We ran detailed balance with unit sticking on r2SCAN+rVV10//rev-vdW-DF2 on Hacac(ads) on Mo(321) (Hacac: acetylacetone (enol)) (remark: the same calculation in rev-vdW-DF2 missed its lab check on binding energies) and found that its log10 of the desorption rate constant in s⁻¹ (200 °C) is -16.2, its log10 of the desorption rate constant in s⁻¹ (300 °C) is -10.1 and its log10 of the desorption rate constant in s⁻¹ (400 °C) is -5.9.